Computed values

Task: estimate the r2SCAN result for a Ga atom (bonded to 5 O; to 4 O without the defect; 2.63 Å from the defect) at interstitial H (charge -1; as a hydroxyl; nearest metals Ga at 2.6 Å, Ga at 2.6 Å, Zn at 3.1 Å, Zn at 3.1 Å and Zn at 3.2 Å) in melt-quenched amorphous InGaZnO4 (quench rate 3 K/ps) (remark: such values missed their lab check; a learned potential made the glass; metals trap two of the electrons, and in HSE06 such forms are almost never as stable as charge +1; includes a lasting rearrangement of the glass).
Answer: ⁷¹Ga quadrupole coupling C_Q (eQV_zz/h) 22.9 MHz and η (EFG) 0.66